{"formula": "Zn2SSe", "sg": "P-4m2, tetragonal", "xc": "DFT-PBEsol", "atomic volume [Å3/atom]": 20.7}